{"compound": "bare (0001) surface of α-Al2O3", "system": "F atom (bonded to Al of the surface) of reacted SF4 (split into F3S (on O) and F (on Al)), surface coverage 0.73 nm⁻²", "method": "r²SCAN+rVV10", "remark": "other products may be lower", "length of the F-Al bond to the substrate [Å]": 1.70, "vertical distance above the highest heavy atom of the adsorbate-free surface [Å]": 2.1}
{"compound": "bare (111)-oriented aluminum surface", "system": "F atom (bonded to Al of the surface; one of 3 alike) of reacted SF6 (split into F3S (with no bond to the surface) and 3 × F (on Al)), surface coverage 0.91 nm⁻²", "method": "r²SCAN+rVV10", "remark": "other products may be lower", "length of the F-Al bond to the substrate [Å]": 1.70, "vertical distance above the highest heavy atom of the adsorbate-free surface [Å]": 2.0}